Simulation summary

HSE06 run on Al2Cu3CoHf2 (P3m1, #156), uniaxially strained by +0.8% along [11-20] finished: density of states within about 0.2 eV of the Fermi level = 0.406 states/eV per atom, energy relative to the unstrained cell = 0.557 meV/atom, uniaxial stress, positive in tension = 1.496 GPa